First-principles data

1. K3NaAg2As2 (space group Pm): r2SCAN+rVV10 field gradient Vzz (Na) -0.51 ×10²¹ V/m², field gradient's asymmetry (Na) 0.98, quadrupole coupling size (Na) 1.29 MHz, highest NQR line (Na) 0.739 MHz, field gradient Vzz (Ag) -20.4 ×10²¹ V/m², field gradient's asymmetry (Ag) 0.27